revTPSS predicts that CrP (I41md) (on the lattice of VP) has a near-Fermi-level density of states (DOS, window half-width ≈ 0.2 eV) of 0.716 states/eV per atom, an average Fermi velocity of 2.349 10⁵ m/s and a largest on-site spin moment of 0.749 Bohr magnetons. PBEsol+SOC gives Fe3Cd (No. 223) a calculated energy band gap of 0.00 eV. PBEsol+DMFT gives L12 Fe3Ge ((001) plane strained biaxially by +2%) a calculated energy band gap of 0.00 eV. r2SCAN-L predicts that CaAg6Sb2 (P4/mmm) has a mean atomic volume of 21.9 Å³/atom. MACE-MPA-0 (machine-learned potential) gives ordered W1.5Mo1.5Ni (No. 99) a Voigt–Reuss–Hill shear modulus of 67.18 GPa, an E_Hill of 186.6 GPa, an elastic tensor component C11 of 333.9 GPa, an elastic tensor component C12 of 248.4 GPa, an elastic tensor component C13 of 252.5 GPa and an elastic tensor component C33 of 336.0 GPa. PBEsol gives ScHfNO2 (I212121) (+2% biaxial strain in the (001) plane) a directional harmonic mean hole mass ⟨1/m_h*⟩⁻¹ of 0.959 m₀, a total energy per atom referenced to zero strain of 11.93 meV/atom and a mean in-plane normal stress in the tension-positive convention of 8.041 GPa. PBEsol gives CoNi2Zn (P4mm) a lowest q = 0 optical phonon frequency ν_opt (minus sign if imaginary) of 144.4 cm-1. PBEsol gives Ti2RuNi2Ag5 (No. 123) an E_f of 0.26 eV per atom.